We ran HSE on K6CdAs2Se in R-3m and found that its calculated band-gap energy is 1.42 eV.
When TlPbCdBr5 in P21/c is calculated with r2SCAN+rVV10, the volume per atom is 32.1 Å³ per atom.
We ran r²SCAN on GeOsSm in I4/mmm and found that its B0 is 91 GPa.
When Al2FeNi4Ti in P4/mmm is calculated with r²SCAN, the volume per atom is 12.1 Å³ per atom.
We ran r²SCAN on a (001)-oriented HfNaScSe4 surface in P21/m and found that its specific surface energy is 0.24 J m⁻².
When HoGaO3 in Ia-3 is calculated with r²SCAN, the formation energy per atom is -3.04 eV per atom.
We ran r2SCAN+rVV10 on Ca2MnMo7NaO32Sr5 in P-4 and found that its mass per unit volume is 4.46 g/cm^3, its decomposition energy (negative if stable) is 28 meV per atom and its cohesion energy is 5.79 eV per atom.
We ran GGA-PBEsol on Ca2MgMoO6 in P21/c and found that its B0 is 144 GPa.
We ran r²SCAN on HfPt4 in P4/m and found that its Wulff-shape surface energy Σγ_hkl A_hkl/ΣA_hkl is 2.02 J m⁻², its equilibrium crystal shape (ECS) flatness is 1, its elongation ratio of the Wulff shape is 1.04, its sphericity of the Wulff shape is 0.93 and its formation energy of a 5 nm nanoparticle is -0.656 eV per atom.
When Sc2NiBi2 in R3m is calculated with HSE06+D3, the volume per atom is 21.6 Å³ per atom.
We ran r²SCAN on Au3Ir10Ni5 in P-3m1 and found that its mass per unit volume is 18.63 g/cm^3, its decomposition energy (negative if stable) is 74 meV per atom, its cohesion energy is 5.76 eV per atom and its DOS(EF) is 0.88 per eV per atom.
When CeN4Zr2 in C2/m is calculated with r²SCAN, the formation energy per atom is -1.74 eV per atom.